crystal; symmetry; functional; C11 [GPa]; C12 [GPa]; C13 [GPa]; C33 [GPa]; C44 [GPa]
CuNb; #194; MACE-MPA-0 (machine-learned potential); 114.7; 205.8; 106.5; 145.4; 27.74